Computed values

[TASK] AlSb in F-43m: theoretical E_gap = 2.16 eV [measured: band gap 1.63 eV (300 K)]
[PET-OMAD-S (machine-learned potential)] NbNiCuAl in F-43m, #216: volume = 13.4 Å³/atom